A surface Si atom (bonded to Cl and 2 Si, and to C of the adsorbate; 1.8 Å below the adsorbate-free surface's top heavy atom) beside reacted HCHO (inserted into a surface Si-Si bond) on silicon (100) surface in the 2×1 reconstruction with one chlorine atom bonded to each dimer atom (θ = 0.85 nm⁻²) was studied in r²SCAN on r²SCAN+rVV10 geometries (remark: other products may be lower), where its Q_Bader of Si (ground state) equals 1.35 e and its net Bader charge of the core-ionized silicon atom, core-hole charge included equals 0.22 e.